Y5CoHg4 in P4/mmm, at 2 GPa by r2SCAN => change in volume -2.553 %
VPt4Ge3 in I4/mmm, tetragonal by PBEsol => net moment 0.17 μB per atom
ZnAt2 in I-42d by PET-MAD-S 1.6 (machine-learned potential) (remark: doubtful: it relaxed to a cell whose proportions differ from the given one's by over 8%) => lowest optical phonon at the zone centre (negative if imaginary) 33.21 cm⁻¹
In5GaAs3Sb3 in Pmm2, orthorhombic, +1.5% biaxial strain in (100), no Poisson relaxation by PBEsol+D3 => calculated band gap 0.00 eV